First-principles data

hydroxylated α-cristobalite SiO2(101) (single silanols, 4.9 OH/nm²), surface O atom (bonded to H and Si, and to Ni of the adsorbate; donating an H bond to O; 0.3 Å below the adsorbate-free surface's top heavy atom) beside the adsorbed product of the step O-Ni(C5H5)* + HCOOH → O-Ni(O2CH)* + CpH (earlier: NiCp2 binds at O-H and loses Cp as CpH), adsorption density 0.61 nm⁻² / PBEsol ΔSCF on r2SCAN+rVV10 geometries (remark: its lab check passed, but had no case like this; the product may have lower forms) / BE(O 1s) relative to E_vac of the surface prior to adsorption (single-line experimental calibration): 539.16 eV / O 1s relative binding energy (substrate line set to zero): 1.22 eV
monoclinic ZrO2 in P21/c, Cd on Zr's site, net spin 1 μB at charge +1 and 0 μB at charge 0 / HSE06 hybrid DFT (remark: the same atoms are lower as another defect; from an extrapolated curve; such values missed their lab check) / relaxation energy in charge state +1, from the equilibrium geometry of charge state 0: 1.06 eV / electron–phonon coupling strength (Huang–Rhys factor) in charge state +1, from the geometry of charge state 0: 27
BH2* on Ru(10-15) bearing 2.4 pre-adsorbed N,N′-dimethylacetamidinate (Me-amd) ligands per nm², 1.69 nm² cell, Me-amd: N,N'-dimethylacetamidinate / RPBE//rev-vdW-DF2 (remark: the same calculation in rev-vdW-DF2 missed its lab check on clean surfaces; the clean surface's cell may differ in width) / ΔΔE_ads vs. clean surface (positive = weaker binding): 0.70 eV
non-crystalline In-Zn oxide of metal composition In:Zn = 1:3, Zn atom (neighbours O at 1.81, 1.90 and 1.92 Å; nearest metal Zn at 2.76 Å; 2.36 Å from the defect) at an O vacancy (charge +2; the missing O was bonded to 1 In and 3 Zn; nearest metals Zn at 2.4 Å, In at 2.4 Å, Zn at 2.5 Å, Zn at 2.7 Å and Zn at 2.9 Å) / LAK ΔSCF on r2SCAN geometries (remark: not checked against measurements; a learned potential made the glass; without the cell's charged background, about 0.2 eV higher per unit of positive charge) / ΔBE(Zn 2p) relative to the Zn mean in the defect-free film: 0.86 eV